Calculations on the transfer of one hydrogen atom from CH3CH2OH* to the surface, leaving CH3CH2O*, on Mo(110) initially covered with 2.3 Cp rings/nm² (slab cell with a surface area of 1.75 nm²) with optB88-vdW//rev-vdW-DF2 (remark: the same calculation in rev-vdW-DF2 missed its lab check on clean surfaces' barriers; any barrier to entering the layer is left out) yield a transition-state level on the energy profile, with the gas-phase reactant as zero of -0.53 eV.
With RPBE//rev-vdW-DF2, we obtain for the reaction Ru(C2H5)Cp(CO)2* → Ru(C2H4)Cp(CO)2* + H* on Ru(10-15) precovered with 11.8 H per nm² (slab cell with a surface area of 1.69 nm²) (remark: the barrier may be too high, as the path starts above the reactants' lowest state) a transition-state level on the energy profile, with the gas-phase reactant as zero of 2.17 eV.
With RPBE//rev-vdW-DF2, we obtain for the reaction RhCp(CO)2* → Rh(cyclo[CCHCHCHCH])(CO)2* + H* on Rh(211) precovered with 7.9 NH per nm² (slab cell with a surface area of 1.78 nm²) (remark: the barrier may be too low, as DFT didn't follow the whole path; DFT didn't follow the whole path; the saddle is mainly another motion than the bond's breaking) a transition-state level on the energy profile, with the gas-phase reactant as zero of 0.55 eV.